Calculated properties

With HSE06, we obtain for CsKAc2Cl8 (Imma) a mean distance from Cs to its 8 nearest neighbours of 3.437 Å.